First-principles data

Within transition-state theory on HSE06-D3(BJ)//r2SCAN+rVV10, (cyclopentadienyl)tris(dimethylamido)hafnium adsorbed on a full inhibitor layer of trichloro(propyl)silane (bound by Si(nPr)Cl3 + H* → SiC3H7Cl2* + HCl; 2.6 per nm²), less one molecule per cell, on non-crystalline Si3N4 with 4.3 surface NH2 and 4.3 surface NH per square nanometer (10 Pa gas pressure, 1.16 nm² cell) (remark: not checked against measurements; one patch of a glass that a learned potential made; the slab has a lower form; with estimated vibrations) is found to have a base-10 logarithm of the equilibrium fractional coverage of the intact adsorbate at 250 °C, without reactions of -8.5.

Tricarbonyl(1,3-cyclohexadiene)ruthenium adsorbed on a full inhibitor layer of butylphosphonic acid (bound by BuPO3H2 + OH* → PC4H10O3* + H2O; 0.7 per nm²) on SiOCH, modeled as methylated amorphous SiO2 with 2.8 Si-CH3 and 1.4 OH per nm² (10 Pa gas pressure, 1.45 nm² cell) was studied in transition-state theory on rev-vdW-DF2//r2SCAN+rVV10 (remark: not checked against measurements; one patch of a glass that a learned potential made; the slab may have a lower form; with estimated vibrations), where its base-10 logarithm of the equilibrium fractional coverage of the intact adsorbate at 250 °C, without reactions equals -9.2.

Diethyl disulfide adsorbed on Cu(111) (clean surface) (10 Pa gas pressure, 0.88 nm² cell) was studied in transition-state theory on rev-vdW-DF2//r2SCAN+rVV10 (remark: this method missed its lab check on desorption; crowded by its periodic images), where its base-10 logarithm of the equilibrium fractional coverage of the intact adsorbate at 250 °C, without reactions equals -2.8.

H2O adsorbed on a full inhibitor layer of acetylacetone (enol) (bound by Hacac + OH* → C5H7O2* + H2O; 2.8 per nm²) on OH-covered Cu2O(100) (5.6 bridging OH per nm²), a model for native Cu oxide (10 Pa gas pressure, 1.43 nm² cell) was studied in transition-state theory on optB88-vdW//r2SCAN+rVV10 (remark: r2SCAN+rVV10 missed its lab check on layers' densities and losses), where its base-10 logarithm of the equilibrium fractional coverage of the intact adsorbate at 250 °C, without reactions equals -7.8.

Bis(ethylbenzene)molybdenum adsorbed on Si(100)-(2×1) with H-Si-Si-H surface dimers (one H per dimer atom) (10 Pa gas pressure, 1.18 nm² cell) was studied in transition-state theory on r2SCAN+rVV10 (remark: not checked against measurements; a structure isn't fully relaxed; an electron probably moves on adsorption; crowded by its periodic images), where its base-10 logarithm of the equilibrium fractional coverage of the intact adsorbate at 250 °C, without reactions equals -7.7.

Mo(CO)6 adsorbed on a full inhibitor layer of acetic acid (bound by AcOH → C2H3O2* + ½ H2; 7.4 per nm²) on W(110) (clean surface) (10 Pa gas pressure, 1.48 nm² cell) was studied in transition-state theory on rev-vdW-DF2//r2SCAN+rVV10 (remark: not checked against measurements; with estimated vibrations), where its base-10 logarithm of the equilibrium fractional coverage of the intact adsorbate at 250 °C, without reactions equals -10.4.

Bis(tert-butylimido)bis(dimethylamido)molybdenum adsorbed on a full inhibitor layer of butylphosphonic acid (bound by BuPO3H2 + OH* → PC4H10O3* + H2O; 5.4 per nm²), less one molecule per cell, on a-Al2O3 (7.2 OH/nm²) (10 Pa gas pressure, 1.11 nm² cell) was studied in transition-state theory on HSE06-D3(BJ)//r2SCAN+rVV10 (remark: not checked against measurements; crowded by its periodic images; one patch of a glass that a learned potential made; the reference layer relaxed to a lower form; the slab has a lower form; with estimated vibrations), where its base-10 logarithm of the equilibrium fractional coverage of the intact adsorbate at 250 °C, without reactions equals -8.2.

Within transition-state theory on r2SCAN+rVV10, bis(ethylcyclopentadienyl)ruthenium adsorbed on a full inhibitor layer of 3-hexyne (bound by hexyne → C6H9* + ½ H2; 3.3 per nm²), less one molecule per cell, on Mo(110) (clean surface) (10 Pa gas pressure, 1.54 nm² cell) (remark: not checked against measurements; with estimated vibrations) is found to have a base-10 logarithm of the equilibrium fractional coverage of the intact adsorbate at 250 °C, without reactions of -8.2.

Dimethylbis(methylcyclopentadienyl)hafnium adsorbed on a-HfO2 (6.7 OH/nm²) (10 Pa gas pressure, 1.19 nm² cell) was studied in transition-state theory on rev-vdW-DF2//r2SCAN+rVV10 (remark: not checked against measurements; crowded by its periodic images; one patch of a glass that a learned potential made), where its base-10 logarithm of the equilibrium fractional coverage of the intact adsorbate at 250 °C, without reactions equals -3.9.

Within transition-state theory on rev-vdW-DF2//r2SCAN+rVV10, HfI4 adsorbed on a full inhibitor layer of butylphosphonic acid (bound by BuPO3H2 → PC4H10O3* + ½ H2; 5.7 per nm²) on Ru(0001) (clean surface) (10 Pa gas pressure, 1.57 nm² cell) (remark: not checked against measurements; the reference layer relaxed to a lower form; with estimated vibrations) is found to have a base-10 logarithm of the equilibrium fractional coverage of the intact adsorbate at 250 °C, without reactions of -9.1.

Bis(ethylcyclopentadienyl)ruthenium adsorbed on a full inhibitor layer of ethanol (bound by EtOH + OH* → C2H5O* + H2O; 4.7 per nm²) on a-Ta2O5 (4.7 OH/nm²) (10 Pa gas pressure, 1.27 nm² cell) was studied in transition-state theory on ωB97M-V//r2SCAN+rVV10 (remark: not checked against measurements; one patch of a glass that a learned potential made; the slab has a lower form; with estimated vibrations), where its base-10 logarithm of the equilibrium fractional coverage of the intact adsorbate at 250 °C, without reactions equals -8.1.